DFT results

* nitrided SiO2 on Si(110), Si atom (bonded to 1 O at 1.64 Å and 3 Si at 2.35 to 2.38 Å; bonded to the added O; 1.1 Å into the Si from the interface) at an N dangling bond (backed by two Si) with O in place of the N (charge 0; 0.1 Å into the amorphous SiO2 from the interface) in a stack: r²SCAN ΔSCF on HSE06 geometries (remark: atoms' shifts narrowly missed their lab check; one small model of the interface; the frozen core made Si's shifts 12% too large in test molecules) Si 2p CLS vs. the average BE inside defect-free Si 0.76 eV
* SiO2 on 4H-SiC(11-20), Si atom (bonded to 3 O at 1.61 to 1.72 Å and 1 C at 1.79 Å; 3.0 Å from the defect's centre; 0.4 Å into the amorphous SiO2 from the interface) at Si on C's site (charge +2; 2.6 Å into the 4H-SiC from the interface) in a stack: HSE06 ΔSCF (remark: atoms' shifts narrowly missed their lab check; one small model of the interface; includes a wider rearrangement of the stack; atoms move off their sites; the frozen core made Si's shifts 12% too large in test molecules; includes this model's interface dipole; not converged with the cell's size) ΔE<sub>B</sub>(Si 2p) relative to the mean E<sub>B</sub> inside the 4H-SiC without the defect 3.42 eV
* amorphous SiO<sub>2</sub> with a monoclinic HfO<sub>2</sub>(001) overlayer, Si atom (bonded to 3 O at 1.60 to 1.66 Å and 1 Si at 2.38 Å; 1.4 Å from the defect's centre; 1.4 Å into the amorphous SiO2 from the interface) at an O vacancy (charge 0; 1.9 Å into the amorphous SiO2 from the interface) in a stack: r²SCAN ΔSCF on HSE06 geometries (remark: atoms' shifts narrowly missed their lab check; one small model of the interface; the frozen core made Si's shifts 12% too large in test molecules) Si 2p binding energy shift with respect to the same atom without the defect -0.58 eV
* 4H-SiC, H interstitial adjacent to S at the C position, 4H polytype, charge +1, on the C site with 4 Si at 1.89 Å, atom: Si with 1 H at 1.50 Å, 3 C at 1.86 Å and 1 S at 2.34 Å, 1.5 Å from the defect: PBEsol ΔSCF on r²SCAN geometries (remark: such values missed their lab check; the frozen core may make Si's shifts 10 to 20% too large) Si 2p binding energy shift with respect to the corresponding site in the pristine bulk 0.09 eV, Si 2p core-level shift with respect to the site-averaged pristine bulk value 0.12 eV